DFT results

With LDA, we obtain for TaSiC2 [P3m1] a density of states within about 0.2 eV of the Fermi level of 0.498 states/eV per atom and a mean Fermi velocity of 3.286 10⁵ m/s.
Calculations on BaCaTi2O6 [P4/mmm] (-1% uniaxial strain along [110]) with rigid-ion Morse (force field) yield a volume of 12.1 Å³/atom.
Calculations on LaAgSeTe [R3m] with PBE+D3(BJ) (remark: doubtful: the cell's symmetry or starting geometry may have kept it from a lower structure) yield a lattice constant a of 4.585 Å, a lattice constant c of 18.13 Å, a density of 6.845 g/cm³, a mean distance to the nearest neighbour of 2.871 Å, a shortest distance from Ag to its first shell of neighbours of 2.821 Å and a longest distance from Ag to its first shell of neighbours of 2.821 Å.
With PBE, we obtain for AgNaO [P4/nmm] a lowest optical phonon at the zone centre (negative if imaginary) of -138.9 cm⁻¹.
With r²SCAN, we obtain for hafnium vanadium oxide (HfVO4) [P4/mmm] a density of 8.322 g/cm³, a mean distance to the nearest neighbour of 2.099 Å, a lattice constant a of 3.464 Å, a lattice constant c of 4.878 Å and a mean distance from the V site to its 8 nearest neighbours of 2.089 Å.
With MACE-MPA-0 (machine-learned potential), we obtain for tungsten molybdenum oxide (W2MoO9) [P-3m1] an elastic constant C44 of 179.0 GPa.
With PBE+D3(BJ), we obtain for tungsten molybdenum rhenium sulfide (W2MoReS8) [P3m1] a volume of 17.2 Å³/atom.
Calculations on Pt2S2SeTe [Cm] (-2% uniaxial strain along [100]) with PET-OMat-S (machine-learned potential) (remark: doubtful: it relaxed to a cell whose proportions differ from the given one's by over 8%) yield an energy relative to the unstrained cell of 0.568 meV/atom and a uniaxial stress, positive in tension of -0.422 GPa.